{"formula": "K adatom on a free-standing 1T-TiS2 monolayer with a nearest-neighbour S divacancy across the layer, one vacancy in the top and one in the bottom face", "xc": "RPBE on r2SCAN+rVV10 geometries", "remark": "the same calculation in r2SCAN+rVV10 missed its lab check; the empty opening is metastable", "energy relative to the free atom (at the transition state for passing through) [eV]": -0.04, "energy relative to an adatom on the pristine sheet (at the transition state for passing through) [eV]": 2.85}
{"formula": "bare GaAs(110)", "case": "C atom (in C2H5Zn; bonded to 2 H, C and Zn) of reacted ZnEt2 (split into C2H5Zn (on As) and C2H5 (on Ga)), coverage 0.74 per nm²", "xc": "r2SCAN ΔSCF on r2SCAN+rVV10 geometries", "remark": "not checked against measurements; other products may be lower", "core-level C 1s binding-energy shift (relative to C bonded to 2 H, C and Zn in gaseous ZnEt2) [eV]": -0.83, "initial-state part of the C 1s shift (relative to C bonded to 2 H, C and Zn in gaseous ZnEt2) [eV]": 1.07, "final-state (screening) part of the C 1s shift (relative to C bonded to 2 H, C and Zn in gaseous ZnEt2) [eV]": -1.90}
{"formula": "Ir", "sg": "Fm-3m", "case": "in shear on (110) along [001], other stresses relaxed", "xc": "r²SCAN", "strain energy (at 1.4% shear strain) [meV/atom]": 2.4, "strain energy (at 3.5% shear strain) [meV/atom]": 15.0, "strain energy (at 7% shear strain) [meV/atom]": 59.1, "strain energy (at 10.5% shear strain) [meV/atom]": 130.3}
{"formula": "bare TiN(100)", "case": "reaction [C6H6N]* + SiH2I2 → I* + [C6H6N]SiH2I* at a full inhibitor layer of aniline (bound by aniline → C6H6N* + ½ H2; 4.5 per nm²), less one molecule per cell,, 1.78 nm² cell, gas at 10 Pa", "xc": "transition-state theory on r2SCAN+rVV10", "remark": "not checked against measurements; a product has no bond to the surface, and might desorb; other bonds change too; the product can fall back, so it assumes a further step that takes 1 s; with estimated vibrations", "log10 of the net rate per site in s⁻¹, ignoring competing reactions (250 °C)": -9.3, "log10 of the net rate per site in s⁻¹, ignoring competing reactions (400 °C)": -10.1, "log10 of the net rate per site in s⁻¹, ignoring competing reactions (550 °C)": -10.6}